First-principles data

Formula	Space group	System	Functional	Remark	Energy of formation [eV]
Ag3CuIn8	P422	neutral Ag interstitial, 24-atom cell, from the pure elements	MACE-MPA-0 (machine-learned potential)	-	0.71
Ca2MnBr6	-	neutral Ca vacancy in a sheet, 27-atom cell, from the pure elements	r2SCAN meta-GGA	-	7.54
HgZn2S2Te	P3m1	neutral S-on-Te antisite, 24-atom cell, from the pure elements	HSE06 hybrid DFT	doubtful: it includes the strain energy of another functional's geometry	-0.76
Pd4CuAl3	P4/mmm, #123	neutral Al vacancy (14-fold site), 32-atom cell, from the pure elements	HSE06 hybrid DFT	doubtful: it includes the strain energy of another functional's geometry	2.24
Pt3Sn4	R-3m, #166	neutral Sn vacancy (7-fold site), 28-atom cell, Sn-rich	MS1	doubtful: it includes the strain energy of another functional's geometry	1.60
ordered GaAs0.75Sb0.25	Pmm2, #25	neutral Ga vacancy (next to 4 As), 32-atom cell, from the pure elements	HSE06 hybrid DFT	doubtful: it includes the strain energy of another functional's geometry	4.17
Pd3AuBi2Sb6	R-3, #148	neutral Bi vacancy, 48-atom cell, from the pure elements	SCAN+rVV10	doubtful: it includes the strain energy of another functional's geometry	1.69
ordered SrPd2P0.5As1.5	P-4m2, #115	neutral As vacancy (4-fold site), 40-atom cell, from the pure elements	DFT (PBEsol)	-	0.99
YRh2PdGa4	R-3m, #166	neutral antisite Ga on the Pd sublattice, 32-atom cell, from the pure elements	r2SCAN meta-GGA	-	2.10
MgZn2S3	P31m, #157	neutral S vacancy (next to 2 Mg and 2 Zn), 36-atom cell, from the pure elements	DFT (PBEsol)	-	3.64
CaLaPd2As2	P-3m1, #164	neutral Ca vacancy, 24-atom cell, from the pure elements	r2SCAN+SOC	-	4.27
ordered Sn0.125Ge0.875Se0.875Te0.125	Pmm2, #25	neutral Se vacancy (site 4 of 5), 32-atom cell, from the pure elements	DFT-LDA	doubtful: it includes the strain energy of another functional's geometry	2.35